DFT (r2SCAN) predicts that hexagonal La₃FeInS₇ (lanthanum iron indium sulfide) [P6₃] (remark: the magnetic order is undecided) has a net moment of 0.00 μB/atom.
DFT (r2SCAN) predicts that w-BN [P63mc] has a net moment of 0.00 μB/atom.
DFT (r2SCAN) predicts that ReFe15 [Pm-3m] has a net moment of 2.26 μB/atom.
DFT (r2SCAN) gives tetragonal Fe₂Al₃ intermetallic [I4/mmm] a net moment of 0.00 μB/atom.
DFT (r2SCAN) gives NbSi [Cmcm] a net moment of 0.00 μB/atom.
DFT (r2SCAN) predicts that cubic Gd₃YO₆ (gadolinium yttrium oxide) [Ia3̄] has a net moment of 0.00 μB/atom.
hybrid DFT (HSE06) gives monoclinic LaB₃O₆ [C2/c] a net moment of 0.00 μB/atom.
DFT (r2SCAN) gives Ti3Te2 [I4/mmm] a net moment of 0.00 μB/atom.